{"formula": "InIr₂Mo", "sg": "#123", "xc": "r2SCAN", "dNN(Ir–Mo) [angstrom]": 2.71, "shortest In–In distance [angstrom]": 2.87}